Computed values

compound	symmetry	functional	remark	result
calcium tantalum molybdenum oxide (Ca2TaMoO6)	C2/m	r2SCAN+U	-	unsigned quadrupole coupling constant (QCC) of Ta 318 MHz; Ta NQR frequency ν_NQR (highest line) 68.1 MHz; main component V_zz of the EFG tensor at Mo -1.98 ×10²¹ V/m²; EFG asymmetry (Mo) 0.54; unsigned quadrupole coupling constant (QCC) of Mo 1.05 MHz; Mo NQR frequency ν_NQR (highest line) 0.301 MHz
C10H20O3S2	P-1	r2SCAN+rVV10	-	theoretical minimum direct band gap 4.75 eV
NiGeTe	Pmn21	r²SCAN	-	theoretical E_gap 0.00 eV
intermetallic TiMo5	C2/m	r²SCAN	metallic, and in good metals electrons carry most of the heat	κ_el at room temperature from the Wiedemann–Franz relation 96 W/(m·K); bulk modulus divided by modulus of rigidity 2.38; longitudinal speed of sound 6.38 km/s; shear-wave speed c_s 3.31 km/s; average speed of sound 3.70 km/s; Debye temp. 441 K; glass limit of κ_lat 1.2 W/(m·K)
intermetallic BaPtCuBi2	P21/m	r2SCAN+rVV10	-	elastic tensor component C11 106 GPa; elastic tensor component C12 54.8 GPa; elastic tensor component C13 55.4 GPa; elastic tensor component C22 88.4 GPa; elastic tensor component C23 56.1 GPa; elastic tensor component C33 105 GPa
Cs3LuAs2S8	P-1	r2SCAN+rVV10	-	V/N 30.6 Å³/atom
La6BiSb3As2	C2/m	r2SCAN+rVV10	-	DOS-weighted average of E − E_F over occupied As 4s states -9.82 eV; occupation n_4p per As atom 3.9; DOS-weighted average of E − E_F over occupied As 4p states -1.83 eV
ScAgIn	P-6m2	r²SCAN	-	magnetisation μ_0M 0.072 T; electron spin polarisation at ε_F 41 %
silver manganese tin sulfide (Ag2MnSnS4)	I-42m	r²SCAN	-	ab-plane hole mass 1.9 m0; m_h* (∥ c) 1.4 m0
gold tin antimonide (AuSn4Sb5)	I4/mmm	r2SCAN+rVV10	metallic, and in good metals electrons carry most of the heat	bulk modulus divided by modulus of rigidity 2.40; longitudinal speed of sound 3.59 km/s; shear-wave speed c_s 1.86 km/s; average speed of sound 2.08 km/s; Debye temp. 206 K; glass limit of κ_lat 0.45 W/(m·K)
cobalt niobium selenide (Co2NbSe3)	P21/m	HSE06	-	theoretical minimum direct band gap 0.18 eV
fluorosulfonic acid	P212121	r2SCAN+rVV10	-	theoretical E_gap 7.04 eV
BiCu3Ni4O12	Im-3	HSE06	-	maximum absolute local magnetic moment on Ni (atomic-sphere integration) 1.16 Bohr magnetons; maximum absolute local magnetic moment on Cu (atomic-sphere integration) 0.11 Bohr magnetons
francium lithium indium antimonide (Fr2LiInSb2)	Ibam	r2SCAN+rVV10	-	occupation n_5s per In atom 1.1; DOS-weighted average of E − E_VBM over occupied In 5s states -5.57 eV; occupation n_5p per In atom 1.9; occupation n_5s per Sb atom 1.7; DOS-weighted average of E − E_VBM over occupied Sb 5s states -8.41 eV; occupation n_5p per Sb atom 4.2
Nd4S3Br6	C2/c	HSE06	4f levels left out	theoretical minimum direct band gap 3.74 eV
Ba2Pd3AuBi4	P-4m2	r2SCAN+rVV10	-	V/N 26.6 Å³/atom